First-principles data

r2SCAN+U gives cubic Ra₂MgNpO₆ (Fm-3m) a volume per atom of 15.2 Å3/atom.
r2SCAN+rVV10 predicts that monoclinic C₃₂H₂₈CaO₁₄PbS₄ (C2/m) has a mean atoms-in-molecules (AIM) charge on Ca of 1.67 e, a mean atoms-in-molecules (AIM) charge on Pb of 1.45 e, a mean atoms-in-molecules (AIM) charge on H of 0.10 e, a mean atoms-in-molecules (AIM) charge on C of 0.15 e, a mean atoms-in-molecules (AIM) charge on O of -1.32 e and a mean atoms-in-molecules (AIM) charge on S of 1.96 e.
r2SCAN+rVV10 predicts that monoclinic CsHfHTe₂ (P2₁/m) has a mean atoms-in-molecules (AIM) charge on Cs of 0.78 e, a mean atoms-in-molecules (AIM) charge on Hf of 1.93 e, a mean atoms-in-molecules (AIM) charge on H of -0.59 e and a mean atoms-in-molecules (AIM) charge on Te of -1.06 e.
DFT-r2SCAN gives monoclinic TiNiPd₃ (C2/m) an interband part of Im ε(ω) at a photon energy of 0.5 eV of 82, an interband part of Im ε(ω) at a photon energy of 0.75 eV of 53, an interband part of Im ε(ω) at a photon energy of 1 eV of 40, an interband part of Im ε(ω) at a photon energy of 1.25 eV of 37, an interband part of Im ε(ω) at a photon energy of 1.5 eV of 36 and an interband part of Im ε(ω) at a photon energy of 2 eV of 33.
DFT-r2SCAN predicts that BaPdRhO6 (P312) has a bulk modulus B of 96 GPa.
DFT-r2SCAN gives cubic Cs₂TlYF₆ (Fm-3m) a Cs 5p electron count per atom (filled states) of 5.9, a Cs 5p-band center vs. VBM (occupied states) of -6.88 eV, a Tl 6s electron count per atom (filled states) of 1.8, a Tl 6s-band center vs. VBM (occupied states) of -1.95 eV, a Tl 6p electron count per atom (filled states) of 0.5 and a Tl 6p-band center vs. VBM (occupied states) of -3.69 eV.
DFT-r2SCAN predicts that Mo3SnN (Pm-3m) has a N 2p electron count per atom (filled states) of 4.0 and an E_F-referenced center of mass of the occupied N 2p partial DOS of -6.69 eV.
r2SCAN shifted to the HSE06 gap gives triclinic Na₅Li₃Ti₅O₁₄ (P1) a RI at 589 nm (vibration direction 42° from b) of 1.93, a refractive index (589 nm, 42° from c) of 2.08 and a refractive index n for 589 nm light polarised nearly normal to the b–c plane of 2.09.
DFT-r2SCAN predicts that rhombohedral In₁₂Ga₆Ge (R-3) has a magnitude of C_Q(Ge) of 28.1 MHz and a highest-frequency Ge NQR line of 4.69 MHz.
r2SCAN+rVV10 gives rhombohedral SrPb₂Sb₂ (R-3m) a ratio of absorption cross-section to particle volume for a small sphere suspended in water at wavelengths of 400 to 700 nm of 6.5 μm²/μm³ and a ratio of absorption cross-section to particle volume for a small sphere suspended in water at wavelengths of 700 to 1350 nm of 1.7 μm²/μm³.
r2SCAN+rVV10 gives Cu2Pt(NH3)2(CN)6 (P-3m1) a Cu 3d electron count per atom (filled states) of 9.6, a Cu 3d-band center vs. VBM (occupied states) of -0.62 eV, a Pt 5d electron count per atom (filled states) of 8.2, a Pt 5d-band center vs. VBM (occupied states) of -7.29 eV, a C 2p electron count per atom (filled states) of 2.6 and a C 2p-band center vs. VBM (occupied states) of -5.51 eV.
r2SCAN+rVV10 shifted to the HSE06 gap gives monoclinic CsAgCdCl₄ (P2₁/m) a zero-frequency electronic refractive index of 1.76, an ε_∞ of 3.08, a refractive index n (λ = 589 nm) of 1.79, a long-wavelength Δn of 0.039, an optical anisotropy Δn (589 nm) of 0.040 and an Abbe number of 37.
r2SCAN+U gives Ba10CuZn4W5O30 (P-1) a Ba 5p electron count per atom (filled states) of 5.9, a Ba 5p-band center vs. VBM (occupied states) of -10.42 eV, a Cu 3d electron count per atom (filled states) of 9.2, a Cu 3d-band center vs. VBM (occupied states) of -3.46 eV, a Zn 3d electron count per atom (filled states) of 9.9 and a Zn 3d-band center vs. VBM (occupied states) of -4.41 eV.
DFT-HSE06 gives trigonal PdTeS (P3m1) a calculated band-gap energy of 0.00 eV.
DFT-r2SCAN predicts that tetragonal Mo₂Rh₃Zn (P4/mmm) has an ε_1 at 633 nm of -2.4 and an imaginary part of the dielectric function at 633 nm of 37.
DFT-r2SCAN gives LaCu4In (F-43m) an electric field gradient V_zz at La of 0.00 ×10²¹ V/m², an electric field gradient V_zz at Cu of -4.84 ×10²¹ V/m², an EFG asymmetry parameter η at the Cu site of 0.00, a magnitude of C_Q(Cu) of 25.8 MHz, a highest-frequency Cu NQR line of 12.9 MHz and an electric field gradient V_zz at In of 0.00 ×10²¹ V/m².
DFT-r2SCAN predicts that FeCo6Ga3 (P21/m) has a product of resistivity and electron mean free path along the least favourable axis of 19.7 ×10⁻¹⁶ Ω m² and a transport spin polarization of 93 %.
DFT-r2SCAN predicts that orthorhombic FePd₄Pt₃ (Pmmn) has a mean atoms-in-molecules (AIM) charge on Fe of 0.98 e, a mean atoms-in-molecules (AIM) charge on Pd of -0.04 e and a mean atoms-in-molecules (AIM) charge on Pt of -0.28 e.
DFT-r2SCAN gives monoclinic Y₂PtGa₃ (Cm) a product of resistivity and electron mean free path along the least favourable axis of 31.0 ×10⁻¹⁶ Ω m².
DFT-r2SCAN predicts that Mn4GeC2As (P-6m2) has an elastic stiffness constant C11 of 236 GPa, an elastic stiffness constant C12 of 98.7 GPa, an elastic stiffness constant C13 of 114 GPa, an elastic stiffness constant C33 of 262 GPa and an elastic stiffness constant C44 of 89.7 GPa.
r2SCAN+rVV10 predicts that monoclinic Rb₂Ag₂PdCl₆ (C2/m) has a calculated minimum direct energy gap of 1.69 eV.
DFT-r2SCAN predicts that monoclinic VRh₂Pt₈ (C2/m) has a V–Pt nearest-neighbor distance of 2.69 Å, a d_NN(Pt–Pt) of 2.70 Å and a Rh–Pt nearest-neighbor distance of 2.73 Å.
DFT-r2SCAN predicts that tetragonal La₂CuZn₄Si₃ (P-4m2) has a plasma frequency ω_p of 2.79 eV, a Fermi velocity v_F (rms) of 5.30 ×10⁵ m/s, a figure of merit ρ_0λ of 38.3 ×10⁻¹⁶ Ω m², a smallest principal plasma frequency of 1.43 eV, a largest principal value of ω_p of 3.26 eV and a ρλ product along the best axis of 29.2 ×10⁻¹⁶ Ω m².
DFT-r2SCAN predicts that cubic Fe₂NiGa (F-43m) (remark: metallic, and in good metals electrons carry most of the heat) has a ratio of bulk modulus to shear modulus of 2.13, a longitudinal sound velocity v_L of 5.83 km s⁻¹, a shear wave velocity of 3.13 km s⁻¹, an average sound velocity of 3.50 km s⁻¹, a T_D of 458 K and a κ_min of 1.3 W/m·K.